a switching path (energies and Berry phases in r2SCAN) run on Cd₂MgS₃ in No. 36 finished: intrinsic coercive field = 23.4 MV/cm
r2SCAN+rVV10 run on Hf₂CSb in No. 194 finished: formation enthalpy = -0.86 eV per atom
DFT (r2SCAN) run on TcCr₈ in No. 148 finished: cell volume per atom = 12.9 Å^3/atom
Meep, on r2SCAN+U with the gap of HSE06 run on V₃Mn₂O₈ in No. 159, gap: HSE06, wavelength: 202, period: 105, width: 31, height: 157 finished: wire-grid polarizer extinction ratio at 202 nm = 25.6 dB, WGP transmittance at 202 nm = 32 %
r2SCAN, with independent particles run on Ni₃La₇ in No. 186 finished: thin-film extinction coefficient (k) at λ = 365 nm = 2.83, refractive index n of the film at 365 nm = 1.85
r2SCAN+rVV10 run on VBi₃O₇ in No. 2 finished: G = 31 GPa, Young modulus = 75 GPa
DFT (r2SCAN) run on NbLi₅O₅ in No. 12, (110)-oriented surface finished: valence band maximum below the vacuum level = 5.11 eV
DFT (r2SCAN) run on beta-USi₂, (20-21)-oriented surface finished: surface energy σ = 1.20 J/m2
DFT (r2SCAN) run on Al₂Se₃ in No. 9, (201)-oriented surface finished: surface energy σ = 0.41 J/m2
G0W0 from r2SCAN run on MoSr₃O₆ in No. 148 finished: electron energy at the onset of rapid impact ionization from G0W0 = 8.93 eV, one-shot GW band gap adopted for the impact-ionization rate calculation = 4.58 eV, fast impact ionisation onset E_onset for holes (G₀W₀) = 13.9 eV, hot-electron lifetime 15 eV above the conduction band edge (G0W0) = 1.20 fs
the bands' velocities (r2SCAN, with PBEsol's spin-orbit correction) run on Ir₃La₄Ge in No. 25 finished: Drude plasma energy at the r2SCAN level, with any correction for the spin-orbit interaction = 2.80 eV
Boltzmann equation in r2SCAN run on ZnGeAsP in No. 24 finished: r2SCAN BTE coherent share of κ_lat at room temperature = 0.43 %, κ_ph anisotropy ratio (max/min, 300 K, r2SCAN-BTE) = 1.05, κ_lat along the lowest-conductivity axis (T = 300 K, BTE, r²SCAN) = 22.28 W/mK, mean fractional phonon linewidth ⟨Γ/ω⟩ at room temperature from r²SCAN = 0.7 %, directionally averaged lattice thermal conductivity κ_L at room temperature from the r2SCAN phonon BTE = 22.66 W/mK